Computed values

transition-state theory on PBE0-D3(BJ) run on gas-phase reaction RhCp(CO)2 + H2 → RhH(CO)2 + CpH (remark: not checked against measurements; the saddle lies below the separated products; oxidative addition wasn't searched) finished: log10 of the rate per molecule in s⁻¹ at a co-reactant partial pressure of 100 Pa and 200 °C = -10.8, log10 of the rate per molecule in s⁻¹ at a co-reactant partial pressure of 100 Pa and 300 °C = -8.2, log10 of the rate per molecule in s⁻¹ at a co-reactant partial pressure of 100 Pa and 400 °C = -6.4
transition-state theory on CCSD(T)//PBE0-D3(BJ) run on the gas-phase reaction SiMe3Cl + HF → SiMe3F + HCl (remark: not checked against measurements; the barrier from the reactants' complex may be much higher) finished: log10 of the rate per molecule in s⁻¹ at a co-reactant partial pressure of 100 Pa and 200 °C = -10.3, log10 of the rate per molecule in s⁻¹ at a co-reactant partial pressure of 100 Pa and 300 °C = -8.0, log10 of the rate per molecule in s⁻¹ at a co-reactant partial pressure of 100 Pa and 400 °C = -6.4
transition-state theory on r2SCAN-D4//PBE0-D3(BJ) run on gas-phase reaction Ta(NtBu)(NMe2)3 + H2 → Ta(NtBu)H(NMe2)2 + HNMe2 (remark: not checked against measurements) finished: log10 of the rate per molecule in s⁻¹ at a co-reactant partial pressure of 100 Pa and 200 °C = -6.6, log10 of the rate per molecule in s⁻¹ at a co-reactant partial pressure of 100 Pa and 300 °C = -4.7, log10 of the rate per molecule in s⁻¹ at a co-reactant partial pressure of 100 Pa and 400 °C = -3.4
transition-state theory on CCSD(T)//PBE0-D3(BJ) run on the gas-phase reaction Rh(allyl)3 + H2 → Rh(allyl)2H + propene (remark: not checked against measurements; oxidative addition wasn't searched) finished: log10 of the rate per molecule in s⁻¹ at a co-reactant partial pressure of 100 Pa and 200 °C = -7.5, log10 of the rate per molecule in s⁻¹ at a co-reactant partial pressure of 100 Pa and 300 °C = -5.5, log10 of the rate per molecule in s⁻¹ at a co-reactant partial pressure of 100 Pa and 400 °C = -4.1
transition-state theory on PBE0-D3(BJ) run on gas-phase reaction Nb(NtBu)(NEt2)3 + H2O → Nb(NtBu)(NEt2)2(OH) + HNEt2 (remark: not checked against measurements; the reactants first form a complex; the barrier from the reactants' complex may be much higher) finished: log10 of the rate per molecule in s⁻¹ at a co-reactant partial pressure of 100 Pa and 200 °C = 1.7, log10 of the rate per molecule in s⁻¹ at a co-reactant partial pressure of 100 Pa and 300 °C = 1.7, log10 of the rate per molecule in s⁻¹ at a co-reactant partial pressure of 100 Pa and 400 °C = 1.7
transition-state theory on ωB97M(2)//PBE0-D3(BJ) run on gas-phase reaction NiI2 + SiH4 → NiHI + SiH3I (remark: not checked against measurements; the saddle lies below the separated products; oxidative addition wasn't searched) finished: log10 of the rate per molecule in s⁻¹ at a co-reactant partial pressure of 100 Pa and 200 °C = -3.6, log10 of the rate per molecule in s⁻¹ at a co-reactant partial pressure of 100 Pa and 300 °C = -2.2, log10 of the rate per molecule in s⁻¹ at a co-reactant partial pressure of 100 Pa and 400 °C = -1.2
transition-state theory on ωB97M(2)//PBE0-D3(BJ) run on gas-phase reaction VCl4 + H2O → VCl3(OH) + HCl (remark: not checked against measurements; the barrier from the reactants' complex may be much higher) finished: log10 of the rate per molecule in s⁻¹ at a co-reactant partial pressure of 100 Pa and 200 °C = -2.3, log10 of the rate per molecule in s⁻¹ at a co-reactant partial pressure of 100 Pa and 300 °C = -1.4, log10 of the rate per molecule in s⁻¹ at a co-reactant partial pressure of 100 Pa and 400 °C = -0.7
transition-state theory on ωB97M(2)//PBE0-D3(BJ) run on gas-phase reaction SiHCl3 + HF → SiHFCl2 + HCl (remark: not checked against measurements; the barrier from the reactants' complex may be much higher) finished: log10 of the rate per molecule in s⁻¹ at a co-reactant partial pressure of 100 Pa and 200 °C = -9.7, log10 of the rate per molecule in s⁻¹ at a co-reactant partial pressure of 100 Pa and 300 °C = -7.5, log10 of the rate per molecule in s⁻¹ at a co-reactant partial pressure of 100 Pa and 400 °C = -5.9
transition-state theory on r2SCAN-D4//PBE0-D3(BJ) run on the gas-phase reaction P(NMe2)3 + H2O → P(NMe2)2(OH) + HNMe2 (remark: not checked against measurements; the barrier from the reactants' complex may be much higher) finished: log10 of the rate per molecule in s⁻¹ at a co-reactant partial pressure of 100 Pa and 200 °C = -10.6, log10 of the rate per molecule in s⁻¹ at a co-reactant partial pressure of 100 Pa and 300 °C = -8.4, log10 of the rate per molecule in s⁻¹ at a co-reactant partial pressure of 100 Pa and 400 °C = -6.8
transition-state theory on PBE0-D3(BJ) run on gas-phase reaction Mo(EtCp)(CO)2(NO) + NH3 → Mo(NH2)(CO)2(NO) + EtCpH (remark: not checked against measurements; the saddle lies below the separated products; the barrier from the reactants' complex may be much higher) finished: log10 of the rate per molecule in s⁻¹ at a co-reactant partial pressure of 100 Pa and 200 °C = -15.2, log10 of the rate per molecule in s⁻¹ at a co-reactant partial pressure of 100 Pa and 300 °C = -12.1, log10 of the rate per molecule in s⁻¹ at a co-reactant partial pressure of 100 Pa and 400 °C = -10.0
transition-state theory on CCSD(T)//PBE0-D3(BJ) run on the gas-phase reaction TaH5 + HF → TaH4F + H2 (remark: not checked against measurements; the reactants first form a complex; the barrier from the reactants' complex may be much higher) finished: log10 of the rate per molecule in s⁻¹ at a co-reactant partial pressure of 100 Pa and 200 °C = 6.9, log10 of the rate per molecule in s⁻¹ at a co-reactant partial pressure of 100 Pa and 300 °C = 6.3, log10 of the rate per molecule in s⁻¹ at a co-reactant partial pressure of 100 Pa and 400 °C = 5.8
transition-state theory on ωB97M(2)//PBE0-D3(BJ) run on gas-phase reaction Te(NEt2)2 + NH3 → Te(NH2)(NEt2) + HNEt2 (remark: not checked against measurements; the barrier from the reactants' complex may be much higher) finished: log10 of the rate per molecule in s⁻¹ at a co-reactant partial pressure of 100 Pa and 200 °C = -6.7, log10 of the rate per molecule in s⁻¹ at a co-reactant partial pressure of 100 Pa and 300 °C = -5.1, log10 of the rate per molecule in s⁻¹ at a co-reactant partial pressure of 100 Pa and 400 °C = -4.0
transition-state theory on PBE0-D3(BJ) run on gas-phase reaction Mo(OMe)6 + NH3 → Mo(NH2)(OMe)5 + MeOH (remark: not checked against measurements; the barrier from the reactants' complex may be much higher) finished: log10 of the rate per molecule in s⁻¹ at a co-reactant partial pressure of 100 Pa and 200 °C = -8.1, log10 of the rate per molecule in s⁻¹ at a co-reactant partial pressure of 100 Pa and 300 °C = -6.4, log10 of the rate per molecule in s⁻¹ at a co-reactant partial pressure of 100 Pa and 400 °C = -5.2
transition-state theory on ωB97M-V//PBE0-D3(BJ) run on gas-phase reaction Zn(NMe2)2 + NH3 → Zn(NH2)(NMe2) + HNMe2 (remark: not checked against measurements; the barrier from the reactants' complex may be much higher) finished: log10 of the rate per molecule in s⁻¹ at a co-reactant partial pressure of 100 Pa and 200 °C = 1.8, log10 of the rate per molecule in s⁻¹ at a co-reactant partial pressure of 100 Pa and 300 °C = 2.0, log10 of the rate per molecule in s⁻¹ at a co-reactant partial pressure of 100 Pa and 400 °C = 2.1
transition-state theory on PBE0-D3(BJ) run on gas-phase reaction Zn(OEt)2 + H2O → Zn(OH)(OEt) + EtOH (remark: not checked against measurements; the saddle lies below the separated products; the reactants first form a complex; the barrier from the reactants' complex may be much higher) finished: log10 of the rate per molecule in s⁻¹ at a co-reactant partial pressure of 100 Pa and 200 °C = 4.9, log10 of the rate per molecule in s⁻¹ at a co-reactant partial pressure of 100 Pa and 300 °C = 4.4, log10 of the rate per molecule in s⁻¹ at a co-reactant partial pressure of 100 Pa and 400 °C = 4.1
transition-state theory on PBE0-D3(BJ) run on the gas-phase reaction Ni(acac)2 + HF → NiF(acac) + Hacac, acac: acetylacetonato (remark: not checked against measurements; the saddle lies below the separated products; a ground state's spin is unsure; the products need a change of spin; the barrier from the reactants' complex may be much higher) finished: log10 of the rate per molecule in s⁻¹ at a co-reactant partial pressure of 100 Pa and 200 °C = 0.1, log10 of the rate per molecule in s⁻¹ at a co-reactant partial pressure of 100 Pa and 300 °C = 0.6, log10 of the rate per molecule in s⁻¹ at a co-reactant partial pressure of 100 Pa and 400 °C = 1.0
transition-state theory on ωB97M(2)//PBE0-D3(BJ) run on the gas-phase reaction Si(OMe)4 + NH3 → Si(NH2)(OMe)3 + MeOH (remark: not checked against measurements; the barrier from the reactants' complex may be much higher) finished: log10 of the rate per molecule in s⁻¹ at a co-reactant partial pressure of 100 Pa and 200 °C = -11.8, log10 of the rate per molecule in s⁻¹ at a co-reactant partial pressure of 100 Pa and 300 °C = -9.3, log10 of the rate per molecule in s⁻¹ at a co-reactant partial pressure of 100 Pa and 400 °C = -7.5
transition-state theory on ωB97M-V//PBE0-D3(BJ) run on gas-phase reaction Si(NEt2)4 + NH3 → Si(NH2)(NEt2)3 + HNEt2 (remark: not checked against measurements; the barrier from the reactants' complex may be much higher) finished: log10 of the rate per molecule in s⁻¹ at a co-reactant partial pressure of 100 Pa and 200 °C = -18.8, log10 of the rate per molecule in s⁻¹ at a co-reactant partial pressure of 100 Pa and 300 °C = -15.2, log10 of the rate per molecule in s⁻¹ at a co-reactant partial pressure of 100 Pa and 400 °C = -12.6
transition-state theory on r2SCAN-D4//PBE0-D3(BJ) run on the gas-phase reaction Mo(acac)3 + H2 → MoH(acac)2 + Hacac, acac: acetylacetonato (remark: not checked against measurements; the saddle lies below the separated products; oxidative addition wasn't searched) finished: log10 of the rate per molecule in s⁻¹ at a co-reactant partial pressure of 100 Pa and 200 °C = -9.8, log10 of the rate per molecule in s⁻¹ at a co-reactant partial pressure of 100 Pa and 300 °C = -7.3, log10 of the rate per molecule in s⁻¹ at a co-reactant partial pressure of 100 Pa and 400 °C = -5.5
transition-state theory on ωB97M(2)//PBE0-D3(BJ) run on gas-phase reaction Hf(NEt2)4 + H2S → Hf(NEt2)3(SH) + HNEt2 (remark: not checked against measurements; the barrier from the reactants' complex may be much higher) finished: log10 of the rate per molecule in s⁻¹ at a co-reactant partial pressure of 100 Pa and 200 °C = 0.4, log10 of the rate per molecule in s⁻¹ at a co-reactant partial pressure of 100 Pa and 300 °C = 0.6, log10 of the rate per molecule in s⁻¹ at a co-reactant partial pressure of 100 Pa and 400 °C = 0.7
transition-state theory on ωB97M(2)//PBE0-D3(BJ) run on gas-phase reaction AlCp3 + H2O → AlCp2(OH) + CpH (remark: not checked against measurements; the reactants first form a complex; the barrier from the reactants' complex may be much higher) finished: log10 of the rate per molecule in s⁻¹ at a co-reactant partial pressure of 100 Pa and 200 °C = 4.1, log10 of the rate per molecule in s⁻¹ at a co-reactant partial pressure of 100 Pa and 300 °C = 3.7, log10 of the rate per molecule in s⁻¹ at a co-reactant partial pressure of 100 Pa and 400 °C = 3.4
transition-state theory on r2SCAN-D4//PBE0-D3(BJ) run on gas-phase reaction In(NMe2)3 + NH3 → In(NH2)(NMe2)2 + HNMe2 (remark: not checked against measurements; the saddle lies below the separated products; the reactants first form a complex; the barrier from the reactants' complex may be much higher) finished: log10 of the rate per molecule in s⁻¹ at a co-reactant partial pressure of 100 Pa and 200 °C = 5.6, log10 of the rate per molecule in s⁻¹ at a co-reactant partial pressure of 100 Pa and 300 °C = 5.0, log10 of the rate per molecule in s⁻¹ at a co-reactant partial pressure of 100 Pa and 400 °C = 4.7
transition-state theory on ωB97M(2)//PBE0-D3(BJ) run on gas-phase reaction Co(MeCp)2 + NH3 → Co(MeCp)(NH2) + MeCpH (remark: not checked against measurements; the saddle lies below the separated products; far from the other functionals; a ground state's spin is unsure; the products need a change of spin; the barrier from the reactants' complex may be much higher) finished: log10 of the rate per molecule in s⁻¹ at a co-reactant partial pressure of 100 Pa and 200 °C = -18.5, log10 of the rate per molecule in s⁻¹ at a co-reactant partial pressure of 100 Pa and 300 °C = -13.7, log10 of the rate per molecule in s⁻¹ at a co-reactant partial pressure of 100 Pa and 400 °C = -11.3
transition-state theory on r2SCAN-D4//PBE0-D3(BJ) run on the gas-phase reaction InCl3 + H2S → InCl2(SH) + HCl (remark: not checked against measurements; the saddle lies below the separated products; the barrier from the reactants' complex may be much higher) finished: log10 of the rate per molecule in s⁻¹ at a co-reactant partial pressure of 100 Pa and 200 °C = 4.6, log10 of the rate per molecule in s⁻¹ at a co-reactant partial pressure of 100 Pa and 300 °C = 4.3, log10 of the rate per molecule in s⁻¹ at a co-reactant partial pressure of 100 Pa and 400 °C = 4.1